First-principles data

PBEsol+SOC run on lithium hexafluoroantimonate(V) (space group R3̄), Hg incorporated on the Li sublattice (HgLi), 1 in 4 finished: computed max. energy gap near EF = 2.945 eV, computed electronic gap between occupied and empty levels = 0.000 eV
r2SCAN run on sodium tantalum nitride (NaTaN₂) (space group I4̄2d) finished: conduction-band effective mass = 0.71 m₀
r2SCAN run on Au2Cu2Sn3Bi (space group P3m1), (11-20) surface, 8.6 Å film (remark: doubtful) finished: density of states N(E) averaged over approximately EF ± 0.2 eV = 0.390 states/eV per atom
HSE06 run on Cu2CdGeSTe3 (space group Cm), I substituting for Te (site 1 of 2), 1 in 12 finished: computed electronic gap between occupied and empty levels = 0.000 eV
PBEsol run on MnPd5Ga (space group P4/mmm), Ag substituting for Pd (12-fold site), 1 in 20 finished: density of states N(E) averaged over approximately EF ± 0.4 eV = 0.643 states/eV per atom, DOS spin polarization near EF = 8.74 %, net spin magnetization integrated over the cell = 16.03 μB, maximum spin magnetic moment on a single atom = 3.864 μB
BEEF-vdW run on ZnTe (space group Pmmn), (010) surface, 19.8 Å film finished: conduction band minimum below the vacuum level = 4.05 eV [experiment: ZnTe (cubic, F-43m): electron affinity 3.5 eV]
HSE06 run on magnesium cadmium zinc oxide (MgCdZn₂O₄) (space group I4̄m2) finished: computed max. energy gap near EF = 1.851 eV, computed electronic gap between occupied and empty levels = 1.851 eV
HSE06 run on potassium lithium indium arsenide (K₂LiInAs₂) (space group Cmce), (110) face, 9.9 Å film finished: conduction band minimum below the vacuum level = 2.50 eV
MACE-MPA-0 (machine-learned potential) run on Y₅SiSe₄ (space group I4/m) finished: elastic stiffness constant C44 = 30.17 GPa, Poisson's ratio (Voigt–Reuss–Hill average) = 0.247, longitudinal wave velocity of the polycrystalline aggregate = 4.871 km s⁻¹, aggregate shear-wave velocity VS = 2.823 km s⁻¹, Debye temperature from elastic constants = 322.0 K
LDA run on Al₅NP₃As (100) (space group Imm2), 3.8 Å film finished: IP = 5.37 eV
r²SCAN+rVV10 run on Pt₄S₄Se₃Te (space group P3m1), neutral S-site vacancy (VS) (site 4 of 4), 36-atom cell finished: density of states N(E) averaged over approximately EF ± 0.4 eV = 0.207 states/eV per atom
r2SCAN run on Ba2Sr2SeTe3 (space group Cmmm) finished: B0 = 34 GPa